DFT results

* (11-20)-oriented Ti2CN surface (No. 166), 9.1 Å thick film: PBE workfunction 3.63 eV